r2SCAN on HSE06 geometries run on InGaZnO4 (P2/m), Fe on Ga's site, Ga and Zn ordered in rows, charge 0, spin 5/2, about Cs symmetry, nucleus: O with 1 Fe at 1.97 Å and 3 In at 2.20 to 2.23 Å, 1.97 Å from the atom with the most spin finished: quadrupole coupling eQVzz/h of ¹⁷O = -0.49 MHz, net spin on the atom (in its Voronoi cell) = 0.139 electrons
r2SCAN on HSE06 geometries run on cubic Y2O3 (Ia-3), interstitial O, charge -1, spin 1/2, about C1 symmetry, nucleus: O with 4 Y at 2.24 to 2.34 Å and 1 O at 2.29 Å, 2.29 Å from the atom with the most spin (remark: this charge is never the stable one) finished: quadrupole coupling eQVzz/h of ¹⁷O = -3.93 MHz, net spin on the atom (in its Voronoi cell) = 0.274 electrons
r2SCAN on HSE06 geometries run on α-alumina, (Hᵢ + C_O) complex, charge 0, spin 1/2, about C1 symmetry, nucleus: O with 4 Al at 1.87 to 1.99 Å, 2.7 Å from the atom with the most spin finished: quadrupole coupling eQVzz/h of ¹⁷O = 2.18 MHz, net spin on the atom (in its Voronoi cell) = 0.039 electrons
r2SCAN on HSE06 geometries run on α-quartz silica (P3₂21, No. 154), point defect Nb_Si, charge -1, spin 1, about C2 symmetry, nucleus: O with 2 Si at 1.60 to 1.63 Å, 3.52 Å from the atom with the most spin, mean of 2 alike finished: quadrupole coupling eQVzz/h of ¹⁷O = -5.08 MHz, net spin on the atom (in its Voronoi cell) = 0.013 electrons
DD-PBE0 on HSE06 geometries run on tetragonal SrTiO3 (I4/mcm), vacancy of Ti, charge -1, spin 1/2, about C1 symmetry, nucleus: O with 1 O at 1.32 Å, 1 Ti at 2.39 Å and 4 Sr at 2.74 to 2.84 Å, 1.32 Å from the atom with the most spin (remark: this charge is never the stable one; the state is in doubt; some of the distortion may be the host's own; the sign means little, as η is near 1) finished: quadrupole coupling eQVzz/h of ¹⁷O = 14.5 MHz
PBEsol on HSE06 geometries run on ZrSiO₄ (zirconium silicate) (I4₁/amd, No. 141), point defect V_O, charge -1, spin 1/2, about Cs symmetry, nucleus: O with 1 Si at 1.61 Å and 2 Zr at 2.21 to 2.26 Å, 2.26 Å from the atom with the most spin (remark: the sign means little, as η is near 1) finished: quadrupole coupling eQVzz/h of ¹⁷O = 2.53 MHz
r2SCAN on HSE06 geometries run on β-silicon nitride (P6₃/m, No. 176), (Oᵢ + O_N) complex, charge 0, spin 1/2, on the N site with 3 Si at a mean 1.73 Å, about Cs symmetry, nucleus: O with 2 Si at 1.65 Å, part of the defect, 4.56 Å from the atom with the most spin finished: quadrupole coupling eQVzz/h of ¹⁷O = -5.41 MHz, net spin on the atom (in its Voronoi cell) = 0.000 electrons
r2SCAN on HSE06 geometries run on rutile germanium dioxide (P4₂/mnm, No. 136), point defect V_Ge, charge 0, spin 1, about Cs symmetry, nucleus: O with 2 Ge at 1.78 Å, 2.21 Å from the atom with the most spin, mean of 2 alike (remark: a lower, rearranged state exists; the state is in doubt; the ground state is unsure) finished: quadrupole coupling eQVzz/h of ¹⁷O = 6.81 MHz, net spin on the atom (in its Voronoi cell) = 0.103 electrons
DD-PBE0 on HSE06 geometries run on monoclinic hafnium oxide, point defect Taᵢ, charge +2, spin 1/2, about C1 symmetry, nucleus: O with 3 Hf at 2.11 to 2.32 Å and 1 Ta at 2.19 Å, 2.19 Å from the atom with the most spin (remark: the sign means little, as η is near 1) finished: quadrupole coupling eQVzz/h of ¹⁷O = 2.75 MHz
PBEsol on HSE06 geometries run on monoclinic zirconia, (V_Zr + V_O) complex, charge -3, spin 1/2, on the O site with 3 Zr at a mean 2.09 Å, about C1 symmetry, nucleus: O with 4 Zr at 2.16 to 2.28 Å, 2.25 Å from the atom with the most spin (remark: the sign means little, as η is near 1) finished: quadrupole coupling eQVzz/h of ¹⁷O = -0.57 MHz
r2SCAN on HSE06 geometries run on rutile titanium dioxide (P4₂/mnm, No. 136), point defect Cu_Ti, charge -2, spin 1/2, about C2h symmetry, nucleus: O with 2 Ti at 1.82 to 1.91 Å and 1 Cu at 2.10 Å, 2.1 Å from the atom with the most spin, mean of 2 alike finished: quadrupole coupling eQVzz/h of ¹⁷O = -1.92 MHz, net spin on the atom (in its Voronoi cell) = 0.049 electrons
PBEsol on HSE06 geometries run on wurtzite zinc oxide, (N_O + Cu_Zn) complex, charge +2, spin 1, about Cs symmetry, nucleus: O with 4 Zn at 1.92 to 2.02 Å, 3.93 Å from the atom with the most spin finished: quadrupole coupling eQVzz/h of ¹⁷O = -0.52 MHz, net spin on the atom (in its Voronoi cell) = 0.002 electrons